At the ωB97X-D3(BJ) level, the abstraction AlH(CH₃)₂(g) + Cl(g) → AlH(CH₂)(CH₃)(g) + HCl(g) shows a ΔrS(298 K, 1 bar) of 18.5 J/(mol K) and a ΣZPE(products) − ΣZPE(reactants) of -14.2 kJ/mol.

According to ωB97X-D3(BJ), the vapor-phase ligand metathesis of TaI₅ with AlH(CH₃)₂ giving TaHI₄ and Al(CH₃)₂I has a ΔrS(298 K, 1 bar) of 15.2 J/(mol K) and a ΣZPE(products) − ΣZPE(reactants) of 5.6 kJ/mol.

At the ωB97X-D3(BJ) level, the gas-phase ligand exchange Rh(CH2CHCHCH2)Cp + Al(CH3)3 → Rh(CH2CHCHCH2)(CH3) + Al(CH3)2Cp shows a ΔrS(298 K, 1 bar) of 30.1 J/(mol K) and a ΣZPE(products) − ΣZPE(reactants) of -2.4 kJ/mol.

According to ωB97X-D3(BJ), the gas-phase silylation AlH(CH3)2 + SiHCl3 → Al(SiCl3)(CH3)2 + H2 has a ΔrS(298 K, 1 bar) of -35.4 J/(mol K) and a ΣZPE(products) − ΣZPE(reactants) of -10.8 kJ/mol.

At the ωB97X-D3(BJ) level, the gas-phase silylation ScCp3 + SiH4 → Sc(SiH3)Cp2 + CpH shows a ΔrS(298 K, 1 bar) of 66.8 J/(mol K) and a ΣZPE(products) − ΣZPE(reactants) of 1.2 kJ/mol.

At the ωB97X-D3(BJ) level, the gas-phase reaction HfCl4 + Si(NH2)(OSiH3)3 → Hf(NHSi(OSiH3)3)Cl3 + HCl (second reactant: a molecular model of an amino group on oxide; surface modeled: silicon oxynitride) (remark: the pair has a much lower bound form, so the molecule may stay on the site instead; the new group bends back onto the metal, which a surface may not allow) shows a ΔrS(298 K, 1 bar) of -54.0 J/(mol K) and a ΣZPE(products) − ΣZPE(reactants) of -9.1 kJ/mol.

According to ωB97X-D3(BJ), the gas-phase protolysis WCl5 + N2H4 → W(NH2NH)Cl4 + HCl has a ΔrS(298 K, 1 bar) of -16.0 J/(mol K) and a ΣZPE(products) − ΣZPE(reactants) of -9.1 kJ/mol.

According to ωB97X-D3(BJ), the gas-phase reaction Ru(C2H5)Cp(CO) + Si(OH)3(Si(OH)3) → Ru(Si(OH)3)2(C2H5)Cp(CO) (second reactant: a molecular model of an oxygen vacancy, which is an Si-Si bond; surface modeled: silica) has a ΔrS(298 K, 1 bar) of -224.6 J/(mol K) and a ΣZPE(products) − ΣZPE(reactants) of 18.7 kJ/mol.